Computed values

[HSE06] tetragonal BiYO2I2 (P4mm, no. 99): theoretical 1L band gap = 2.73 eV
[r2SCAN on a learned potential's paths] chalcopyrite ZnGeP2 (I-42d), Zn migration by the vacancy mechanism, charge: 2, path: the easiest: migration barrier Em = 1.52 eV
[r2SCAN with HSE06 band edges] trigonal Li2HfF6 (lithium hexafluorohafnate) (P-31m, no. 162), V_{F} (remark: further charges may be stable): ZPL energy for hole capture by the 0 charge state = 7.58 eV, reorganisation energy λ for hole capture by a centre of charge 0 = 1.89 eV, mean phonon energy of the q → q + 1 hole-capture transition with q = 0 = 49 meV, lower-bound estimate of the Huang–Rhys parameter S for hole trapping in charge state 0 = 38.3, classical hole capture barrier (q = 0) = 4.27 eV, emission maximum assuming radiative hole capture by a center of charge 0 = 5.69 eV
[HSE06] maricite-type VMgAgO4, Mg_{V}: ε(+2/+1) − Ev = 0.29 eV, Ec − ε(+2/+1) = 3.53 eV, ε(+1/0) − Ev = 0.90 eV, Ec − ε(+1/0) = 2.92 eV, ε(0/-1) − Ev = 1.12 eV, Ec − ε(0/-1) = 2.70 eV
[r2SCAN] NbSn2 (Fddd), (010) surface, ending in Sn over Nb2Sn2: γ_surf = 1.18 J/m^2
[r2SCAN] orthorhombic AuBaSeF (110) (Cmme, no. 67), top layer half a layer of Au, then BaSeF, from the bulk band edges: IP = 4.22 eV
[r2SCAN] YRh3Si2 (Imma), (010) surface, ending in Si over 2 Rh and, on the other side, ending in YRh over Si: averaged surface energy E_surf = 2.08 J/m^2, mean direction-averaged surface stress (tensile positive) = 0.9 N/m
[r2SCAN] tetragonal ZnCdSi2As4 (100) (I-4, no. 82), top layer As, then As and CdZnSi2: vertical relaxation of surface arsenic (negative towards the centre of the slab) = -0.01 angstrom
[DD-RSH-CAM] calcite-type indium borate (R-3c, no. 167), Si_{B}: ε(+1/0) − Ev = 5.68 eV, Ec − ε(+1/0) = 0.71 eV, ε(0/-1) − Ev = 6.20 eV, Ec − ε(0/-1) = 0.20 eV
[r2SCAN] tetragonal SnBe2SiAs4 (I-4, no. 82), excess electron self-trapped as a small polaron (remark: no self-trapped carrier was found): trapping energy = 0.00 eV
[r2SCAN+rVV10 with HSE06 band edges] monoclinic SnAl4Se7 (Pc, no. 7), Se_{i}, at the chemical potential limit most favorable to the defect: defect formation enthalpy with the Fermi energy at midgap = 1.48 eV
[r2SCAN with HSE06 band edges] Ca3Ga2N4 (C2/c), Ga on N's site, site 8f at 0.12 0.33 0.02 (remark: further charges may be stable): ZPL energy for hole capture by the -1 charge state = 1.77 eV, reorganisation energy λ for hole capture by a centre of charge -1 = 0.60 eV, mean phonon energy of the q → q + 1 hole-capture transition with q = -1 = 47 meV, lower-bound estimate of the Huang–Rhys parameter S for hole trapping in charge state -1 = 12.7, classical hole capture barrier (q = -1) = 0.58 eV, emission maximum assuming radiative hole capture by a center of charge -1 = 1.17 eV